{"formula": "tetragonal Al3Cu4W", "sg": "P4/mmm, tetragonal", "xc": "PET-OMat-S (machine-learned potential)", "B0 [GPa]": 138}
{"formula": "CuInSiGeO6", "sg": "R3", "xc": "SevenNet-0 (machine-learned potential)", "B0 [GPa]": 148}
{"formula": "tetragonal FeBa2O2F2", "sg": "I4/mmm, tetragonal", "xc": "PET-OMat-S (machine-learned potential)", "B0 [GPa]": 71}
{"formula": "tetragonal CaLiBN2", "sg": "I-4m2, tetragonal", "xc": "PET-OMAD-S (machine-learned potential)", "B0 [GPa]": 61}